r²SCAN run on amorphous InGaZnO4 of low density (5.24 g/cm³), Ga atom (bonded to 4 O; 3.69 Å from the defect) at an O vacancy holding two H (charge +2; as one H on metal and a hydroxyl; the missing O was bonded to 2 Ga and 2 Zn; nearest metals Ga at 1.8 Å, Ga at 1.9 Å, Zn at 2.6 Å, Zn at 3.4 Å and Zn at 3.6 Å) (remark: not checked against measurements; a learned potential made the glass; includes a lasting rearrangement of the glass; without the cell's charged background, about 0.2 eV higher per unit of positive charge; with the core hole its sign may differ) finished: Ga 1s BE shift (initial state only) vs. mean Ga BE of the defect-free film = 0.02 eV, Ga 1s binding energy shift without final-state effects, relative to the same atom in the absence of the defect = 0.08 eV